Compound  Case  Method  Remark  Distance from Ta to its nearest bonded N neighbour [Å]  Distance from Ta to its farthest bonded N neighbor [Å]  Ta(surface)-N(adsorbate) bond distance [Å]  Ta(surface)-F(adsorbate) bond distance [Å]
bare cubic TaN(100), distorted  surface Ta atom (bonded to 3 N, and to N and F of the adsorbate; 0.3 Å above the adsorbate-free surface's top heavy atom) beside reacted NF3 (split into N (on Ta) and 3 × F (on Ta)), coverage 0.65 per nm²  r2SCAN+rVV10  the thin slab distorts; the surface is metastable, as it has a lower form; other products may be lower  2.04  2.80  1.83  1.88